First-principles data

ordered SrZr0.5Hf0.5O3 in P4/mmm | HSE06 hybrid DFT | calculated smallest direct gap: 5.330 eV
fluorite cadmium fluoride in Fm-3m, -4.5% [110] uniaxial strain | HSE06@PBE | calculated band gap: 5.08 eV; vs lab value: unstrained CdF2 (cubic fluorite, Fm-3m): band gap = 8.0 eV
Mg3Hg in Pm-3m | PET-OMat-S (machine-learned potential) | longitudinal speed of sound in a polycrystal: 3.377 km/s | transverse speed of sound in a polycrystal: 1.615 km/s | elastic Debye temperature: 194.9 K
LiAlPI in P63mc, ε_biax = -1% in the (0001) plane | GGA-PBEsol | energy relative to the unstrained cell: 1.076 meV/atom | mean in-plane stress, positive in tension: -0.647 GPa
SiCO4 in P21, +2.4% biaxial strain in the (010) plane | DFT-LDA | calculated smallest direct gap: 6.614 eV
GeSi2N4 in Pm, -2.4% biaxial strain in the (100) plane, other dimensions held | GGA-PBE (remark: doubtful) | hole mass (harmonic mean over directions): 8.899 m_e | energy relative to the unstrained cell: 22.82 meV/atom
ScGe2SbTe5 in P3m1 | rev-vdW-DF2 | volume: 29.2 Å³/atom
Fe2CoNi in P4/mmm | DFT-LDA | density of states within about 0.2 eV of the Fermi level: 1.599 states/eV per atom | mean Fermi velocity: 2.110 10⁵ m/s | spin polarisation near the Fermi level: 36.50 % | largest spin moment on one atom: 1.735 μB
ordered BaZr0.5Ti0.5O3 in P4/mmm, -0.8% [110] uniaxial strain | rigid-ion Morse (force field) | volume: 13.8 Å³/atom
Au2O in Pn-3m | PBEsol0 | calculated band gap: 1.95 eV
Sc2AlN3 in Immm | GGA-PBE | energy of formation: -1.56 eV/atom
YScAlN3 in Imm2 | GGA-PBE (remark: doubtful: it includes the strain energy of another functional's geometry) | energy of formation: -1.40 eV/atom
Ca2ZrSnO6 in P4/mmm, under 5 GPa pressure | GGA-PBE | change in volume: -3.006 %
ordered CuIn0.5Ga0.5Te2 in I-4, +3% [001] uniaxial strain | GGA-PBEsol | volume: 28.3 Å³/atom
Ca6MgTl in R-3m | SevenNet-l3i5 (machine-learned potential) | elastic constant C11: 30.26 GPa | elastic constant C12: 17.34 GPa | elastic constant C13: 12.03 GPa | elastic constant C33: 40.92 GPa | elastic constant C44: 2.19 GPa
ordered In0.125Ga0.875Se0.875S0.125 in P3m1, under +2.25% shear between [1-100] and [0001] | HSE06@PBE | calculated band gap: 1.61 eV
AgMnV2O6 in Cmcm | r2SCAN meta-GGA | net moment: 0.60 μB/atom
MnCoNi2 in Pmmm, +1.5% [010] uniaxial strain | GGA-PBE | net moment: 1.53 μB/atom
HfZrSnSe6 in P3m1, ε_biax = +2% in the (0001) plane | PBE+D3(BJ) | strain normal to the (0001) plane: -1.083 %
HfSn2SiO8 in Cmmm | revPBE | mean electron mass: 0.30 m_e
ordered MgSn0.25Ge0.25Si0.5N2 in P1, +2% [001] uniaxial strain | GGA-PBEsol | hole mass (harmonic mean over directions): 1.716 m_e | energy relative to the unstrained cell: 2.591 meV/atom | uniaxial stress, positive in tension: 3.508 GPa
FeSi-type ruthenium monosilicide, +1.5% [001] uniaxial strain | GGA-PBE | volume: 13.4 Å³/atom
CuAl in P-6m2, -2.25% [0001] uniaxial strain | rVV10 | lowest optical phonon at the zone centre (negative if imaginary): 181.3 cm⁻¹
ordered Si3.5Ge1.5C2 in Cm, +3% [001] uniaxial strain | GGA-PBE | lattice constant a: 24.99 Å | lattice constant b: 3.325 Å | lattice constant c: 5.021 Å | density: 3.756 g/cm³ | mean distance to the nearest neighbour: 2.028 Å | shortest distance from Si to its first shell of neighbours: 1.906 Å